## a shorted capacitor of polar (Pca21) ZrO2 (001) between W(110) electrodes, 8 cation planes thick, bcc W strained to fit the film, abrupt single-domain model, polarization counted from cubic fluorite, with 1/2 N added for each outermost cation at its top interface, polarized away from the top interface, planes counted from the interface that the polarization points away from
r2SCAN+rVV10 results
remark: not checked against measurements
plane-resolved DOS at E = E<sub>F</sub> in cation plane no. 7: 0.0074 per eV per cation
plane-resolved DOS at E = E<sub>F</sub> in cation plane no. 8: 0.19 per eV per cation

## shorted MFM stack of RuAl(110)/o-Hf<sub>0.5</sub>Zr<sub>0.5</sub>O<sub>2</sub>(001) (Pca21)/RuAl(110), 8 cation planes thick, ordered alloy, CsCl-type RuAl strained to fit the film, abrupt single-domain model, polarization counted from cubic fluorite, with 1 O removed for each outermost cation at its top interface, polarized toward the top interface, planes counted from the interface that the polarization points away from
r2SCAN+rVV10 results
remark: not checked against measurements
plane-resolved DOS at E = E<sub>F</sub> in cation plane no. 7: 0.035 per eV per cation
plane-resolved DOS at E = E<sub>F</sub> in cation plane no. 8: 0.25 per eV per cation

## MFM capacitor at V = 0 (film: Pca21 Hf<sub>0.5</sub>Zr<sub>0.5</sub>O<sub>2</sub> (001), both electrodes: RuO<sub>2</sub> (100) with O termination), 8 cation planes thick, ordered alloy, rutile RuO2 strained to fit the film, abrupt single-domain model, polarization counted from cubic fluorite, with 1/2 O removed and 1/2 N added for each outermost cation at its top interface, polarized toward the top interface, planes counted from the interface that the polarization points away from
r2SCAN+rVV10 results
remark: not checked against measurements; an electrode reconstructed; the film became distorted at an interface
plane-resolved DOS at E = E<sub>F</sub> in cation plane no. 7: 0.0025 per eV per cation
plane-resolved DOS at E = E<sub>F</sub> in cation plane no. 8: 0.059 per eV per cation

## a shorted capacitor of polar (Pca21) Hf0.5Zr0.5O2 (001) between Mo(110) electrodes, 8 cation planes thick, ordered alloy, bcc Mo strained to fit the film, abrupt single-domain model, polarization counted from cubic fluorite, with Al in place of the metal of the electrode's first plane at its top interface, polarized toward the top interface, planes counted from the interface that the polarization points away from
r2SCAN+rVV10 results
remark: not checked against measurements
plane-resolved DOS at E = E<sub>F</sub> in cation plane no. 7: 0.024 per eV per cation
plane-resolved DOS at E = E<sub>F</sub> in cation plane no. 8: 0.18 per eV per cation

## a shorted capacitor of tetragonal (P4mm) KNbO3 (001) between Ir(001) electrodes, 16 cation planes thick, ending in NbO2 below and KO above, fcc Ir strained to fit the film, abrupt single-domain model, polarized toward the top interface, reached by spontaneous reversal from the opposite polarity, planes counted from the interface that the polarization points away from
r2SCAN+rVV10 results
remark: not checked against measurements
plane-resolved DOS at E = E<sub>F</sub> in cation plane no. 7: 5.6e-05 per eV per cation
plane-resolved DOS at E = E<sub>F</sub> in cation plane no. 8: 8.4e-07 per eV per cation
plane-resolved DOS at E = E<sub>F</sub> in cation plane no. 9: 6.7e-05 per eV per cation
plane-resolved DOS at E = E<sub>F</sub> in cation plane no. 10: 2.3e-06 per eV per cation
plane-resolved DOS at E = E<sub>F</sub> in cation plane no. 11: 0.00050 per eV per cation
plane-resolved DOS at E = E<sub>F</sub> in cation plane no. 12: 1.8e-05 per eV per cation

## a shorted capacitor of wurtzite Al0.86B0.14N (0001) between Mo(111) electrodes, 8 cation planes thick, ordered alloy with zigzag chains of the rarer cation, bcc Mo strained to fit the film, abrupt single-domain model, planes counted from the interface that the polarization points away from
r2SCAN+rVV10 results
remark: not checked against measurements
plane-resolved DOS at E = E<sub>F</sub> in cation plane no. 7: 0.0051 per eV per cation
plane-resolved DOS at E = E<sub>F</sub> in cation plane no. 8: 0.037 per eV per cation

## shorted thin-film capacitor of wurtzite-structured Al<sub>0.67</sub>Sc<sub>0.33</sub>N(0001) with Ti-terminated TiN(111) as top and bottom electrodes, 8 cation planes thick, ordered alloy with zigzag chains of the rarer cation, rock-salt TiN strained to fit the film, single domain, with Si in place of all the outermost cations at its top interface, polarized toward the top interface, planes counted from the interface that the polarization points away from
r2SCAN+rVV10 results
remark: not checked against measurements; the electrode is strained by up to 5.6%
plane-resolved DOS at E = E<sub>F</sub> in cation plane no. 7: 0.0048 per eV per cation
plane-resolved DOS at E = E<sub>F</sub> in cation plane no. 8: 0.020 per eV per cation

## parallel-plate capacitor of wurtzite-type Al<sub>0.67</sub>Sc<sub>0.33</sub>N(0001) with both Mo(110) plates grounded, 8 cation planes thick, ordered alloy with zigzag chains of the rarer cation, bcc Mo strained to fit the film, single domain, with Ga in place of all the outermost cations at its top interface, polarized away from the top interface, planes counted from the interface that the polarization points away from
r2SCAN+rVV10 results
remark: not checked against measurements; an interface reacted
plane-resolved DOS at E = E<sub>F</sub> in cation plane no. 7: 0.011 per eV per cation
plane-resolved DOS at E = E<sub>F</sub> in cation plane no. 8: 0.054 per eV per cation

## parallel-plate capacitor of wurtzite-type Zn<sub>0.67</sub>Mg<sub>0.33</sub>O(0001) with both Mo(110) plates grounded, 8 cation planes thick, ordered alloy with zigzag chains of the rarer cation, bcc Mo strained to fit the film, single domain, planes counted from the interface that the polarization points away from
r2SCAN+rVV10 results
remark: not checked against measurements; the electrode is strained by up to 5.3%; an interface reacted
plane-resolved DOS at E = E<sub>F</sub> in cation plane no. 7: 0.0064 per eV per cation
plane-resolved DOS at E = E<sub>F</sub> in cation plane no. 8: 0.056 per eV per cation